At the MS-B86bl level, a neutral Sn vacancy in MgTl$_2$SnTe$_4$ (space group I$\bar{4}$2m, tetragonal) (32 atoms/cell) shows a theoretical widest gap in the density of states around E$_F$ of 0.447 eV and a theoretical energy gap between occupied and unoccupied states of 0.447 eV.

According to HSE12s, a neutral Rb interstitial in Rb$_3$NiF$_7$ (space group P4/mbm, tetragonal) (44 atoms/cell) (remark: doubtful) has a theoretical widest gap in the density of states around E$_F$ of 1.253 eV.

At the r2SCAN50 level, Hg3ZnTe4 (space group I-42m) shows a theoretical widest gap in the density of states around E$_F$ of 2.430 eV and a theoretical energy gap between occupied and unoccupied states of 2.430 eV.

At the B3PW91 level, Zn2Ti3O8 (space group C2/m) shows a theoretical widest gap in the density of states around E$_F$ of 4.195 eV and a theoretical energy gap between occupied and unoccupied states of 4.195 eV.